Calculated properties

DFT (r2SCAN) run on ScAuBa2O4 [P4/mmm, #123] finished: average vibrational frequency of the barium atoms = 100 1/cm, average vibrational frequency of the gold atoms = 95 1/cm, average vibrational frequency of the scandium atoms = 292 1/cm, average vibrational frequency of the oxygen atoms = 358 1/cm
DFT (r2SCAN) run on Ho3GaO6 [Cmc21] finished: average vibrational frequency of the holmium atoms = 144 1/cm, average vibrational frequency of the gallium atoms = 254 1/cm, average vibrational frequency of the oxygen atoms = 436 1/cm
DFT (r2SCAN) run on wesselsite (strontium copper tetrasilicate) finished: average vibrational frequency of the strontium atoms = 132 1/cm, average vibrational frequency of the copper atoms = 225 1/cm, average vibrational frequency of the silicon atoms = 604 1/cm, average vibrational frequency of the oxygen atoms = 511 1/cm
DFT (r2SCAN) run on α-zinc orthovanadate finished: average vibrational frequency of the zinc atoms = 167 1/cm, average vibrational frequency of the vanadium atoms = 411 1/cm, average vibrational frequency of the oxygen atoms = 437 1/cm
r2SCAN+rVV10 run on Mg3CdSe4 [P-43m] finished: average vibrational frequency of the magnesium atoms = 250 1/cm, average vibrational frequency of the cadmium atoms = 101 1/cm, average vibrational frequency of the selenium atoms = 139 1/cm
DFT (r2SCAN) run on Ag2PdP2O7 [C2/c] finished: average vibrational frequency of the silver atoms = 87 1/cm, average vibrational frequency of the palladium atoms = 186 1/cm, average vibrational frequency of the phosphorus atoms = 621 1/cm, average vibrational frequency of the oxygen atoms = 509 1/cm
DFT (r2SCAN) run on LaPdP [P63/mmc] finished: average vibrational frequency of the lanthanum atoms = 103 1/cm, average vibrational frequency of the palladium atoms = 111 1/cm, average vibrational frequency of the phosphorus atoms = 236 1/cm
DFT (r2SCAN) run on tritin tetroxide [P42/mbc, #135] finished: average vibrational frequency of the tin atoms = 155 1/cm, average vibrational frequency of the oxygen atoms = 406 1/cm